rock salt AlN with B on 4.17% of the cation sites and La on 4.17% of the cation sites, stress-free, one quasi-random Al44B2La2N48 cell by r²SCAN+rVV10 => mean net Bader charge of Al 2.53 e, mean net Bader charge of La 1.79 e, mean net Bader charge of B 2.25 e, mean net Bader charge of N -2.49 e
Al-doped, O-deficient tetragonal Hf0.25Zr0.75O2 (P42/nmc) with Al on 6.25% of cation sites and compensating vacancies on 1.56% of O sites, fully relaxed, single Zr23Hf7Al2O63 SQS by r²SCAN+rVV10 => mean net Bader charge of Al 2.59 e, mean net Bader charge of Zr 2.69 e, mean net Bader charge of Hf 2.73 e, mean net Bader charge of O -1.37 e
(Zn, Si) co-doped layered hexagonal AlN with 16.7% Zn and 16.7% Si on the cation sites, layers held flat, on a wurtzite-phase (0001) template at +3% epitaxial strain, single quasirandom Al32Zn8Si8N48 supercell by r²SCAN+rVV10 => mean net Bader charge of Al 2.52 e, mean net Bader charge of Zn 1.15 e, mean net Bader charge of Si 3.16 e, mean net Bader charge of N -2.40 e
B1-phase AlN with Li occupying 4.17% and Hf occupying 8.33% of cation sites, fully relaxed, single Al42Hf4Li2N48 SQS by r²SCAN+rVV10 => mean net Bader charge of Al 2.54 e, mean net Bader charge of Li 0.88 e, mean net Bader charge of Hf 2.40 e, mean net Bader charge of N -2.46 e
layered hexagonal AlN kept flat, O substituting on 6.25% of the anion sites, with vacancies on 2.08% of the cation sites compensating, clamped to the wurtzite phase's (0001) plane at -1% biaxial strain, Al47N45O3 cell by r²SCAN+rVV10 => mean net Bader charge of Al 2.53 e, mean net Bader charge of N -2.53 e, mean net Bader charge of O -1.75 e
(Zn, Hf) co-doped layered hexagonal Al0.67Sc0.33N with 4.17% Zn and 4.17% Hf on the cation sites, layers held flat, fully relaxed, single Al28Sc16Hf2Zn2N48 SQS by r²SCAN+rVV10 => mean net Bader charge of Al 2.51 e, mean net Bader charge of Sc 1.88 e, mean net Bader charge of Hf 2.35 e, mean net Bader charge of Zn 1.08 e, mean net Bader charge of N -2.23 e
layered hexagonal (held flat) AlN with Zr on 6.25% of the cation sites and compensating vacancies on 2.08% of the cation sites, clamped to the wurtzite phase's (0001) plane at -2% biaxial strain, one quasi-random Al44Zr3N48 cell by r²SCAN+rVV10 => mean net Bader charge of Al 2.52 e, mean net Bader charge of Zr 2.30 e, mean net Bader charge of N -2.46 e
P-doped layered hexagonal AlN, held flat, with P on 4.17% of anion sites, variable-cell relaxation to zero stress, Al48P2N46 supercell by r²SCAN+rVV10 => mean net Bader charge of Al 2.52 e, mean net Bader charge of N -2.52 e, mean net Bader charge of P -2.48 e
(Mg, Zr) co-doped layered hexagonal AlN with 16.7% Mg and 16.7% Zr on the cation sites, layers held flat, on a wurtzite-phase (0001) template at -3% epitaxial strain, single quasirandom Al32Mg8Zr8N48 supercell by r²SCAN+rVV10 => mean net Bader charge of Al 2.51 e, mean net Bader charge of Mg 1.69 e, mean net Bader charge of Zr 2.28 e, mean net Bader charge of N -2.34 e
vacancy-compensated Al-doped Hf0.25Zr0.75O2 in the antipolar Pbca structure, 12.5% Al on cation sites, 3.12% V_O on O sites, fully relaxed, single Zr21Hf7Al4O62 SQS by r²SCAN+rVV10 => mean net Bader charge of Al 2.59 e, mean net Bader charge of Zr 2.68 e, mean net Bader charge of Hf 2.72 e, mean net Bader charge of O -1.38 e
wurtzite AlN with Y on 33.3% of the cation sites, (0001) film at +3% biaxial strain, one quasi-random Al32Y16N48 cell by r²SCAN+rVV10 => mean net Bader charge of Al 2.48 e
antipolar orthorhombic ZrO2 (space group Pbca) doped with Al on 6.25% of cation sites and compensating vacancies on 1.56% of O sites, dopants filling successive adjacent cation planes stacked along the polar-phase b axis, variable-cell relaxation to zero stress, Zr30Al2O63 supercell by r²SCAN+rVV10 => mean net Bader charge of Al 2.59 e, mean net Bader charge of Zr 2.69 e, mean net Bader charge of O -1.36 e
In/La co-doped zinc-blende AlN (4.17% In and 4.17% La, as fractions of cation sites), fully relaxed, single Al44In2La2N48 SQS by r²SCAN+rVV10 => mean net Bader charge of Al 2.49 e, mean net Bader charge of La 1.79 e, mean net Bader charge of In 1.51 e, mean net Bader charge of N -2.42 e
rock salt AlN with Be on 12.5% of the cation sites and Ge on 12.5% of the cation sites, stress-free, one quasi-random Al36Be6Ge6N48 cell by r²SCAN+rVV10 => mean net Bader charge of Al 2.54 e, mean net Bader charge of Ge 2.21 e, mean net Bader charge of Be 1.75 e, mean net Bader charge of N -2.40 e
(Mg, Hf) co-doped layered hexagonal AlN with 8.33% Mg and 8.33% Hf on the cation sites, layers held flat, on a wurtzite-phase (0001) template at -2% epitaxial strain, single quasirandom Al40Mg4Hf4N48 supercell by r²SCAN+rVV10 => mean net Bader charge of Al 2.52 e, mean net Bader charge of Mg 1.69 e, mean net Bader charge of Hf 2.32 e, mean net Bader charge of N -2.44 e
Nd-substituted AlN in the zinc blende structure, with a Nd cation site fraction of 4.17%, fully relaxed, single Al46Nd2N48 SQS by r²SCAN+rVV10 => mean net Bader charge of Al 2.49 e, mean net Bader charge of Nd 1.82 e, mean net Bader charge of N -2.46 e